Compound & Space group & System & Method & Remark & Result \\
\hline
orthorhombic Ru$_{2}$AlP (100) & Cmcm & film 4.6 angstroms in thickness & r2SCAN & - & surface energy 2.3 J/m2 \\
tetragonal Nb$_{5}$Se$_{4}$ & I4/m & substitutional Ga impurity at the Nb site (Ga$_\text{Nb}$) (7-fold site), sublattice concentration 1/15 & r2SCAN & - & substitution energy 1.9 eV \\
orthorhombic Sc$_{2}$Ni$_{2}$Si (100) & Immm & film 5.8 angstroms in thickness & HSE06 & - & calculated band gap 0.0 eV \\
rhombohedral NaCd$_{4}$As$_{3}$ & R$\bar{3}$m & substitutional Hg impurity at the Cd site (Hg$_\text{Cd}$) (3-fold site), sublattice concentration 1/16 & PET-OMAD-S (machine-learned potential) & - & substitution energy 0.2 eV \\
monoclinic K$_{2}$NaH$_{3}$Cl$_{6}$ & C2/m & - & PBEsol & - & volume 28 Å³/atom \\
monoclinic Pb$_{5}$S$_{2}$Se$_{3}$ & C2/m & neutral Pb vacancy (V$_\text{Pb}$) (next to 3 S and 3 Se), 30-atom cell, μ$_{i}$ = μ$_{i}$(pure element) & PET-OMAD-S (machine-learned potential) & - & defect formation energy 1.7 eV \\
V & - & (111)-oriented film, approximately 8 Å thick, with W on the outermost V sites & PBEsol & - & mean distance to the nearest neighbour 2.440 Å; height between the outermost atoms 6.340 Å; distance from a replaced site to the nearest atom of the rest of the film 2.375 Å \\
rhombohedral InAl$_{5}$As$_{6}$ & R3 & neutral In interstitial (In$_\text{i}$), 24-atom cell, μ$_{i}$ = μ$_{i}$(pure element) & MACE-MPA-0+D3(BJ) (machine-learned potential) & - & defect formation energy 2.4 eV \\
rhombohedral SnGe & R3m & neutral Sn vacancy (V$_\text{Sn}$) (site 5 of 7), supercell size: 42 atoms, chemical potential limit: Ge-rich & LDA & doubtful: it includes the strain energy of another functional's geometry & defect formation energy 2.0 eV \\
tetragonal BeIn$_{2}$GeN$_{4}$ & I$\bar{4}$2m & - & PBEsol & - & mean electron mass 0.12 m_e \\
Cd2Zn3S4Se & I-4m2 & - & PBEsol & - & elastic Debye temperature 273.9 K \\
RbCu2Br3 & Cmcm & neutral Cu interstitial, 24-atom cell & EV93 & - & net spin moment of the cell 0.978 μB; largest spin moment on one atom 0.180 μB \\